First-principles data

formula; space group; case; method; D(E) averaged from about 0.4 eV below to about 0.4 eV above EF [states/eV per atom]
orthorhombic Sr2Ir4SnSb3; C222, No. 21; P atom occupying a Sb lattice site (P_Sb) (5-fold site), substituted fraction x = 1/9; DFT-PBEsol; 0.564
Hf3Ge2; P4/mbm; Ti substituting for Ge, 1 in 12; DFT-HSE06; 0.475
MgRhSi2; Cmcm; neutral Rh-on-Si antisite, 32-atom cell; DFT-PBEsol; 0.324
hexagonal Hf3Zr3In; P63/m, No. 176; neutral Hf-on-In antisite defect (Hf_In), 28 atoms/cell; DFT-PBEsol; 1.028
hexagonal Y2SnN; P63/mmc, No. 194; C atom occupying a N lattice site (C_N), substituted fraction x = 1/8; DFT-HSE06; 0.293
orthorhombic MgSc5Ni6; Immm, No. 71; -; DFT-r2SCAN; 0.631
tetragonal SrCuGaSi2; I-4m2, No. 119; neutral Ga vacancy (V_Ga), 25 atoms/cell; DFT-r2SCAN; 0.248
Ca3La3Sn4; Amm2; -; BEEF-vdW; 0.658